Task: estimate the LC-ωPBE-D3(BJ)/SMD//B3LYP-D4 result for the aqueous cleavage of the Si-Si bond of SiH3-SiH3 (a cluster model of silicon) by HF with acetic acid (microsolvated by 3 additional H2O, c(preassociated etchant) = 1 mol/L, direct path without an adduct) (remark: this method missed its lab check).
Answer: complexation free energy at 25 °C (reactant complex minus separated reactants) 28.8 kJ/mol, ΔG‡ relative to separated reactants (Si-F forming, Si-Si breaking, 4 H transfers, 25 °C) 118.7 kJ/mol and Gibbs free energy change from the separated reactants to the product complex at 25 °C -49.5 kJ/mol

Q: What does ωB97M-V/C-PCM//B3LYP-D4 give for the aqueous cleavage of the Si-O bond of SiF3-OSi(OH)3 (a cluster model of SiO2) by water (helped by H3PO4) (3 further explicit waters, etchant at 1 mol/L, associative path) (remark: this method missed its lab check)?
A: The complexation free energy at 25 °C (reactant complex minus separated reactants) is 15.9 kJ/mol, the Gibbs free energy of the first intermediate (adduct) relative to the separated reactants at 25 °C is 16.8 kJ/mol, the free energy of the second transition state (formation of the Si–O bond) relative to the isolated reactants at 25 °C is 36.0 kJ/mol, the ΔG(separated reactants → adduct Int2) at 25 °C is 21.5 kJ/mol, the Gibbs energy ΔG at 25 °C of the third intermediate (an adduct) referenced to infinitely separated reactants is 40.4 kJ/mol and the ΔG(TS4) vs. separated reactants (Si–O cleavage, 25 °C) is 48.9 kJ/mol.

Task: estimate the PBE0-D3(BJ)/SMD//B3LYP-D4 result for Ti–O bond cleavage in the titanium silicate cluster model Ti(OH)₃–OSi(OH)₃ by HF with H₃O⁺ in aqueous solution (extra explicit H2O: 3, etchant: 1 mol/L, preassociated, pathway: metal binds incoming ligand first) (remark: this method missed its lab check; includes the metal's uptake of water; the metal may hold too few waters; forms with a further bridge, which can be much lower, were left out).
Answer: complexation free energy at 25 °C (reactant complex minus separated reactants) -11.8 kJ/mol, free-energy difference at 25 °C (first intermediate, with the bond intact and a non-water entering group attached to the metal, minus separated reactants) -43.7 kJ/mol, Gibbs free energy of the second transition state (H transfer) relative to the separated reactants at 25 °C -22.9 kJ/mol, relative free energy of the bond-intact second intermediate bearing a new non-aqua ligand on the metal (25 °C, sum of isolated reactants set to zero) -21.2 kJ/mol, ΔG(TS3, Ti–O cleavage) vs. separated reactants at 25 °C -6.1 kJ/mol and Gibbs free energy change from the separated reactants to the product complex at 25 °C -23.7 kJ/mol

Task: estimate the LC-ωPBE-D3(BJ)/SMD//B3LYP-D4 result for the cleavage of the Si–O bond by aqueous HF₂⁻ in the Si(OH)₃-OSi(OH)₃ cluster model of SiO₂ (1 further explicit water, etchant at 1 mol/L, associative path) (remark: this method missed its lab check; with so few waters the separated reactants lie too high, so the etchant seems too reactive).
Answer: complexation free energy at 25 °C (reactant complex minus separated reactants) -2.8 kJ/mol, free energy of the Si–F bond-forming transition state TS1 relative to the isolated reactants at 25 °C 35.3 kJ/mol, Gibbs free energy of the intermediate (adduct) relative to the separated reactants at 25 °C 22.0 kJ/mol, Gibbs free energy of TS2 (Si–O bond cleavage with H transfer) relative to the separated reactants at 25 °C 36.5 kJ/mol and Gibbs free energy change from the separated reactants to the product complex at 25 °C 7.0 kJ/mol

Q: What does r2SCAN-D4/SMD//B3LYP-D4 give for the Ti-N bond-breaking reaction in wet etching of an oxidized titanium nitride surface (modeled as the cluster Ti(OH)₃-NHTi(OH)₃) by aqueous NH₃ (microsolvated by 3 extra waters, 1 mol/L etchant, metal binds the entering ligand first) (remark: this method missed its lab check; includes the metal's uptake of water; the metal may hold too few waters; forms with a further bridge, which can be much lower, were left out)?
A: The complexation free energy at 25 °C (reactant complex minus separated reactants) is -34.3 kJ/mol, the free energy of the Ti–N bond-forming transition state TS1 relative to the isolated reactants at 25 °C is 11.3 kJ/mol, the G_rel of the intermediate after coordination of a new non-water ligand to the metal and before bond cleavage (25 °C, reference: separated reactants) is -22.7 kJ/mol, the ΔG(isolated reactants → transition state 2) for cleavage of the Ti–N bond at 25 °C is -5.4 kJ/mol and the Gibbs free energy change from the separated reactants to the product complex at 25 °C is -68.4 kJ/mol.

Task: estimate the ωB97M-V/C-PCM//B3LYP-D4 result for Si–Ge bond oxidation by peracetic acid in water (SiH₃–GeH₃ cluster model of SiGe) (3 additional explicit water molecules, 1 M etchant, single-step oxidation) (remark: this method missed its lab check).
Answer: complexation free energy at 25 °C (reactant complex minus separated reactants) 36.6 kJ/mol, Gibbs energy of the transition state relative to the separated reactants (Si-O forms, Ge-O forms, Si-Ge breaks, O-O breaks and H transfer, 25 °C) 129.5 kJ/mol and Gibbs free energy change from the separated reactants to the product complex at 25 °C -400.9 kJ/mol

Q: What does ωB97M-V/C-PCM//B3LYP-D4 give for the aqueous oxidation of the Si-H bond of Si(SiH3)(NH2)(OH)-H (a cluster model of silicon with nitrogen) by HO2⁻ (3 additional explicit water molecules, 1 M etchant, stepwise oxidation) (remark: this method missed its lab check)?
A: The complexation free energy at 25 °C (reactant complex minus separated reactants) is -4.9 kJ/mol, the free energy of the Si–O bond-forming transition state TS1 relative to the isolated reactants at 25 °C is 14.2 kJ/mol, the Gibbs free energy of the intermediate (adduct) relative to the separated reactants at 25 °C is -2.0 kJ/mol and the Gibbs free energy change from the separated reactants to the product complex at 25 °C is -447.8 kJ/mol.

Q: What does PBE0-D3(BJ)/SMD//B3LYP-D4 give for the aqueous cleavage of the Si-N bond of Si(NH2)(OH)2-NHSiH3 (a cluster model of silicon nitride) by water (helped by H3PO4) (3 further explicit waters, etchant at 1 mol/L, associative path) (remark: this method missed its lab check)?
A: The complexation free energy at 25 °C (reactant complex minus separated reactants) is -24.0 kJ/mol, the free energy of the Si–O bond-forming transition state TS1 relative to the isolated reactants at 25 °C is 14.7 kJ/mol, the Gibbs free energy of the first intermediate (adduct) relative to the separated reactants at 25 °C is -9.9 kJ/mol, the Gibbs free energy of the second transition state (H transfer) relative to the separated reactants at 25 °C is -0.1 kJ/mol, the ΔG(separated reactants → adduct Int2) at 25 °C is -3.5 kJ/mol and the ΔG(separated reactants → H-transfer TS3) at 25 °C is -3.4 kJ/mol.

Q: What does ωB97M-V/C-PCM//B3LYP-D4 give for aqueous Si–Si hydrolysis of the silicon model cluster Si(OH)₃–SiH₃ (2 additional explicit water molecules, pure water, associative mechanism) (remark: this method missed its lab check)?
A: The complexation free energy at 25 °C (reactant complex minus separated reactants) is 11.3 kJ/mol, the Gibbs free energy of the first intermediate (adduct) relative to the separated reactants at 25 °C is 102.8 kJ/mol, the ΔG(separated reactants → adduct Int2) at 25 °C is 67.3 kJ/mol, the Gibbs energy of the third transition state relative to the separated reactants (Si-Si breaks, 25 °C) is 99.9 kJ/mol and the Gibbs free energy change from the separated reactants to the product complex at 25 °C is -102.0 kJ/mol.

Q: What does PBE0-D3(BJ)/SMD//B3LYP-D4 give for the cleavage of the B–O bond by aqueous HF₂⁻ in the B(OH)₂-OB(OH)₂ cluster model of B₂O₃ (plus 3 explicit H2O, etchant conc. 1 M, proceeding associatively) (remark: this method missed its lab check)?
A: The complexation free energy at 25 °C (reactant complex minus separated reactants) is 8.0 kJ/mol, the relative Gibbs energy of TS1 (B-F bond forming and H transfer, 25 °C, separated reactants taken as zero) is 49.8 kJ/mol, the Gibbs free energy of the intermediate (adduct) relative to the separated reactants at 25 °C is 13.0 kJ/mol, the Gibbs free energy of TS2 (B–O bond cleavage with H transfer) relative to the separated reactants at 25 °C is 43.6 kJ/mol and the Gibbs free energy change from the separated reactants to the product complex at 25 °C is -5.7 kJ/mol.

Q: What does ωB97M-V/C-PCM//B3LYP-D4 give for the B–O bond-breaking reaction between the borosilicate glass model cluster [B(OH)₃-OSiH₃]⁻ and OH⁻ in aqueous medium (dissociative mechanism, 3 additional explicit waters, etchant concentration 1 mol/L) (remark: this method missed its lab check; continuum solvation is poor at so high a charge)?
A: The complexation free energy at 25 °C (reactant complex minus separated reactants) is 29.4 kJ/mol, the Gibbs energy of the first transition state relative to the separated reactants (B-O breaks, 25 °C) is 52.7 kJ/mol, the Gibbs energy of the reaction intermediate referenced to the infinitely separated reactants (after bond scission, with no group in its place, 25 °C) is 18.2 kJ/mol, the free energy of the second transition state (formation of the B–O bond) relative to the isolated reactants at 25 °C is 56.7 kJ/mol and the Gibbs free energy change from the separated reactants to the product complex at 25 °C is 4.6 kJ/mol.

Task: estimate the PBE0-D3(BJ)/SMD//B3LYP-D4 result for the aqueous cleavage of the B-O bond of B(OH)2-OPO(OH)2 (a cluster model of borophosphosilicate glass) by OH⁻ (plus 3 explicit H2O, etchant conc. 1 M, proceeding associatively) (remark: this method missed its lab check).
Answer: complexation free energy at 25 °C (reactant complex minus separated reactants) -89.8 kJ/mol, free energy of the B–O bond-forming transition state TS1 relative to the isolated reactants at 25 °C -56.6 kJ/mol, Gibbs free energy of the first intermediate (adduct) relative to the separated reactants at 25 °C -72.0 kJ/mol, ΔG(separated reactants → adduct Int2) at 25 °C -76.9 kJ/mol, ΔG(TS3, B–O cleavage) vs. separated reactants at 25 °C -59.3 kJ/mol and Gibbs free energy change from the separated reactants to the product complex at 25 °C -102.7 kJ/mol

Task: estimate the ωB97M-V/C-PCM//B3LYP-D4 result for the aqueous oxidation of the Si-As bond of Si(OH)3-AsH2 (a cluster model of arsenic-doped silicon) by H2O2 (3 additional explicit water molecules, 1 M etchant, stepwise oxidation) (remark: this method missed its lab check).
Answer: complexation free energy at 25 °C (reactant complex minus separated reactants) 19.4 kJ/mol, Gibbs free energy of the first intermediate (adduct) relative to the separated reactants at 25 °C 77.9 kJ/mol, ΔG(separated reactants → adduct Int2) at 25 °C 58.8 kJ/mol, Gibbs energy of the third transition state relative to the separated reactants (As-O forms, Si-As breaks, O-O breaks and H transfer, 25 °C) 91.6 kJ/mol and Gibbs free energy change from the separated reactants to the product complex at 25 °C -379.3 kJ/mol

Task: estimate the r2SCAN-D4/SMD//B3LYP-D4 result for the hydrolytic scission of the Si–N linkage of Si(NHSiH₃)₃-NH₂, a molecular model of silicon nitride, facilitated by F⁻ in aqueous medium (plus 3 explicit H2O, etchant conc. 1 M, proceeding associatively) (remark: this method missed its lab check).
Answer: complexation free energy at 25 °C (reactant complex minus separated reactants) 17.1 kJ/mol, free energy of the Si–O bond-forming transition state TS1 relative to the isolated reactants at 25 °C 91.0 kJ/mol, Gibbs free energy of the intermediate (adduct) relative to the separated reactants at 25 °C 3.1 kJ/mol and Gibbs free energy change from the separated reactants to the product complex at 25 °C -36.9 kJ/mol

Task: estimate the ωB97M-V/C-PCM//B3LYP-D4 result for the aqueous cleavage of the Si-N bond of SiF3-N(SiH3)2 (a cluster model of silicon nitride) by acid hydrolysis with H3O⁺ (3 further explicit waters, etchant at 1 mol/L, associative path) (remark: this method missed its lab check).
Answer: complexation free energy at 25 °C (reactant complex minus separated reactants) 45.9 kJ/mol, free energy of the Si–O bond-forming transition state TS1 relative to the isolated reactants at 25 °C 65.8 kJ/mol, Gibbs free energy of the first intermediate (adduct) relative to the separated reactants at 25 °C 72.2 kJ/mol, ΔG(separated reactants → adduct Int2) at 25 °C 83.6 kJ/mol, ΔG(separated reactants → H-transfer TS3) at 25 °C 87.1 kJ/mol and Gibbs energy ΔG at 25 °C of the third intermediate (an adduct) referenced to infinitely separated reactants 45.5 kJ/mol

Task: estimate the PBE0-D3(BJ)/SMD//B3LYP-D4 result for the wet-etch step in which aqueous OH⁻ cleaves the SiC or SiCO model cluster Si(OH)₃-CH₂Si(OH)₃ at the Si-C bond (plus 3 explicit H2O, etchant conc. 1 M, proceeding associatively) (remark: this method missed its lab check).
Answer: complexation free energy at 25 °C (reactant complex minus separated reactants) -15.8 kJ/mol, relative Gibbs energy of TS1 (Si-O bond forming and H transfer, 25 °C, separated reactants taken as zero) 31.9 kJ/mol, Gibbs free energy of the intermediate (adduct) relative to the separated reactants at 25 °C 18.3 kJ/mol, Gibbs energy at 25 °C of the second transition state, where the Si–C bond is cleaved and hydrogen is transferred, referenced to infinitely separated reactants 91.3 kJ/mol and Gibbs free energy change from the separated reactants to the product complex at 25 °C -97.6 kJ/mol